[r²SCAN] Ba2Pt6SnSb (C2/m, No. 12): Pt–Sb nearest-neighbor distance = 2.63 Å, Pt–Sn nearest-neighbor distance = 2.66 Å, Ba–Pt nearest-neighbor distance = 3.29 Å
[r²SCAN] Ru2IrO6 (P321, No. 150) (remark: metallic, and in good metals electrons carry most of the heat): B/G ratio = 2.86, speed of longitudinal sound waves = 6.50 km s⁻¹, transverse sound velocity = 3.17 km s⁻¹, average sound velocity = 3.56 km s⁻¹, T_Debye = 486 K, minimal lattice thermal conductivity (k_min) = 1.5 W/m-K
[r²SCAN] YNi2Ga2 (P4/nmm, No. 129): DOS at EF = 0.63 per eV per atom
[HSE] LiGe2VO6 (P2_1/c, No. 14): computed energy gap = 3.32 eV